formula; case; theory; remark; result
H interstitial near the Si2N2O–Si(001) interface; 5.6 Å into Si, measured from interface 1, 2 Si bonds (q = +1), 1 Si bonds (q = -1); r2SCAN meta-GGA; "one site in one model; a metastable level in HSE06; its depth differs with its charge; the same calculation in HSE06 missed its lab check"; thermodynamic transition level ε(0/-1) relative to the Si valence band maximum 0.51 eV
missing Si atom close to the SiO2/Si(111) heterointerface; site with 4 bonded Si neighbours, 3.8 Å into Si from interface 2; r2SCAN meta-GGA; "one site in one model; one charge is only metastable; the defect moves or rebonds away from this site; a nearby site is lower; a lower state of another sort isn't counted; the same calculation in HSE06 missed its lab check"; thermodynamic transition level ε(+2/+1) relative to the Si valence band maximum -0.29 eV
O interstitial near the HfSiO4–Si(001) interface; 0.8 Å into the amorphous HfSiO4 from interface 2, the lower (001) face of Si against HfSiO4, bonded to 2 Hf at charge 0, bonded to 1 Hf + 1 Si at charge -2; r2SCAN meta-GGA; "one site in one model; includes a wider rearrangement of the stack; the defect moves or rebonds away from this site; its depth differs with its charge; the same calculation in HSE06 missed its lab check"; thermodynamic transition level ε(0/-2) relative to the Si valence band maximum 0.20 eV